DFT results

Formula, System, Functional, Remark, Result
"Si(100)-(2×1) slab fully Br-capped at the dimers, one Br per dimer atom", "etch step (*Si)SiBr3 → *SiBr + SiBr2(g) (SiBr2 leaving; once the site has reacted with 2 HBr), cell area 1.18 nm²", HSE06-D3(BJ)//r²SCAN+rVV10 with a CCSD(T) cluster correction, r2SCAN+rVV10 missed its lab check on barriers; includes the strain of a crowded layer, Ea 1.46 eV; reverse reaction barrier with the products still adsorbed 1.29 eV
Si0.5Ge0.5(100)-(2×1) with the dangling bond of each dimer atom saturated by one Cl, "reaction Cl* + Si2H6 → SiH3* + SiH3Cl, supercell area of 1.22 nm²", HSE06-D3(BJ)//r²SCAN+rVV10, "r2SCAN+rVV10 missed its lab check on barriers; a lower, reacted state exists; one random arrangement of the alloy", surface reaction barrier starting from the adsorbed state 1.81 eV
amorphous TiO2 with 4.1 OH per nm², "reaction EtOH → OEt* + H* (by O-H scission; EtOH = ethanol), 1.46 nm² cell", optB88-vdW//r²SCAN+rVV10, r2SCAN+rVV10 missed its lab check on barriers; one patch of a glass that a learned potential made; the saddle may be that of another motion, surface reaction barrier starting from the adsorbed state 0.49 eV; apparent activation energy relative to the separated reactants -0.67 eV
amorphous SiO2 with 4.1 OH/nm², "reaction OH* + HCOOH → O2CH* + H2O, supercell area of 1.45 nm²", HSE06-D3(BJ)//r²SCAN+rVV10, r2SCAN+rVV10 missed its lab check on barriers; a higher saddle may lie on the way; an unconfirmed saddle; one patch of a glass that a learned potential made; other bonds change too; the slab has a lower form, surface reaction barrier starting from the adsorbed state 0.99 eV; apparent activation energy relative to the separated reactants 0.09 eV